Simulation summary

Q: What does GGA-PBEsol give for GaP?
A: The cell length a is 5.439 Å, the mass per unit volume is 4.157 g/cm3, the nearest-neighbor distance averaged over all atoms is 2.355 Å, the smallest first-neighbour distance of phosphorus is 2.355 Å and the maximum first-shell P–neighbour separation r_max is 2.355 Å.
As measured, GaP (F-43m) has a = 5.45 Å (zincblende, table headed low temperature) and a density of 4.129 g/cm³ (zinc-blende, X-ray density from lattice constant).

Q: What does MEAM (force field) give for hexagonal close-packed Y ((11-20)-plane biaxial strain: +1.5%, cell clamped out of plane)?
A: The energy difference ΔE with respect to the unstrained lattice is 4.708 meV atom⁻¹ and the direction-averaged in-plane stress σip (positive for tension) is 1.471 GPa.

Q: What does optB88-vdW give for B2 RhAl [Pm-3m]?
A: The average DOS within approximately ±0.2 eV of the Fermi level is 0.310 states/eV per atom and the Fermi-surface average of vF is 5.088 10⁵ m/s.

Task: estimate the GGA-PBEsol result for tetragonal ZrS [P4/nmm].
Answer: cell length a 3.579 Å, c 5.397 Å, mass per unit volume 5.922 g/cm3 and nearest-neighbor distance averaged over all atoms 2.591 Å
Experiment gives it a = 3.55, c = 6.31 Å (tetragonal).